Compound & Space group & Method & Shortest Pt–X distance (X any atom) [Å] \\
\hline
TiPtO$_{4}$ & P2/m & rev-vdW-DF2 & 2.003 \\
La$_{2}$ZnPtO$_{6}$ & P2$_{1}$/c & DFT-PBEsol & 2.020 \\
Pt2Sn3 & P21/m & DFT-r2SCAN & 2.660 \\